r2SCAN+D4 predicts that Mg4S5Zn [R-3m] has a ΔEf of -1.6 eV/atom.
revTPSS predicts that CdI4Ta [C2/m] (remark: doubtful: a missing or small moment may come from starting with too little spin, or none) has a calculated bandgap energy of 0.0 eV.